Calculated properties

## Sr₂NiGe (space group #160), point defect Al(Ge), 1 in 7
HSE06 results
substitution energy: 0.9 eV

## Hg₂ZnTe₃ (space group #119), point defect P(Te) (next to 4 Hg), 1 in 15
LDA results
calculated gap between filled and empty levels: 0.000 eV

## Ge₇S₂Se₂Te₃ (space group #8)
PBEsol results
lattice constant a: 7.137 Å
lattice constant b: 3.995 Å
lattice constant c: 22.79 Å

## La2Cu4Ge3As (space group P4mm), Zn substituting for Ge (site 1 of 3), 1 in 9
HSE06 results
substitution energy: 0.8 eV

## Sc4B7C (space group P6/mmm), far pair
HSE06 results
density of states within about 0.4 eV of the Fermi level: 0.220 states/eV per atom

## BaAg₄Sb₂(100) (space group #136), 12.7 Å film
HSEsol results
calculated band gap: 0.0 eV

## Ta4W3 (space group R-3m)
r²SCAN results
lattice constant a: 4.568 Å
lattice constant c: 19.66 Å

## SrCuMnTe₃(001) (space group #11), 9.0 Å film
r2SCAN+rVV10 results
density of states within about 0.2 eV of the Fermi level: 0.462 states/eV per atom
spin polarisation near the Fermi level: 81.06 %
largest spin moment on one atom: 4.355 μB